Simulation summary

| crystal | space group | functional | result |
|---|---|---|---|
| KAsSe2 | Cc | r²SCAN+rVV10 | mean Bader basin volume (K) 21.4 Å³; mean Bader basin volume (As) 25.7 Å³; mean Bader basin volume (Se) 36.9 Å³ |
| Ba2AgAu6Si | R-3m | r2SCAN meta-GGA | field gradient Vzz (Si) 1.91 ×10²¹ V/m²; field gradient's asymmetry (Si) 0.01 |
| BaMnGaF7 | C2/c | r²SCAN+U | electrons per atom (filled shells, Ga 4p) 0.6; band centre from the valence band top (filled shells, Ga 4p) -5.78 eV; electrons per atom (filled shells, F 2p) 5.7; band centre from the valence band top (filled shells, F 2p) -4.28 eV |
| La6Bi3As2Te | C2/m | r²SCAN+rVV10 | elastic constant (C44) 62.1 GPa; elastic constant (C55) 28.6 GPa; elastic constant (C66) 25.3 GPa; elastic constant (C15) 17.3 GPa; elastic constant (C25) -9.1 GPa; elastic constant (C35) -7.3 GPa |
| Au2Pd2Sn | Imma, No. 74 | r2SCAN meta-GGA | mean interband ε2 from 800 to 2500 nm 29 |
| F2Fe3O4 | C2/m, No. 12 | r²SCAN+U | electron mass (at 3° from [101]) 0.63 m_e; electron mass (along b) 0.84 m_e; electron mass (at 11° from [10−1]) 2.8 m_e |
| Al3Ca2Ir2Zn | Cm, No. 8 | r2SCAN meta-GGA | width of hyperbolic range 0.00 eV; mean interband ε2 from 800 to 2500 nm 31 |
| GeNa2Te4U | P2/m, No. 10 | HSE06 hybrid DFT | theoretical least direct gap 1.18 eV |